Simulation summary

Crystal	Symmetry	System	Theory	CQ(⁶⁹Ga) [MHz]	Atomic spin population (Voronoi partitioning) [electrons]
wurtzite GaN	P63mc, No. 186	Rh interstitial defect, charge 0, spin 1/2, about C1 symmetry, nucleus: Ga with 4 N at 1.89 to 2.12 Å and 1 Rh at 2.30 Å, 2.3 Å from the atom with the most spin	PBEsol on HSE06 geometries	41.3	0.005
β-Ga2O3	-	W dopant on a Ga site, charge +1, spin 1, on the Ga site with 6 O at a mean 2.00 Å, about C1 symmetry, nucleus: Ga with 4 O at 1.83 to 1.85 Å, 3.38 Å from the atom with the most spin	r²SCAN on HSE06 geometries	15.2	0.007